DFT results

Crystal; Space group; Theory; Result
cobalt iridium silicide Co2IrSi3; P4/mmm; r²SCAN-L; computed Eg 0.00 eV
Sc3NiAl3Si2; P-62m; r2SCAN; D(E) averaged from about 0.2 eV below to about 0.2 eV above EF 0.407 states/eV per atom